Simulation summary

Crystal; System; Method; Remark; Shortest In–As bond length [Å]; Longest In-As bond distance [Å]
clean (110)-oriented In0.5Ga0.5As surface; "surface In atom (bonded to 3 As; 0.7 Å below the surface's top heavy atom; one of 3 alike)"; r2SCAN+rVV10; the alloy is an ordered stand-in; 2.59; 2.60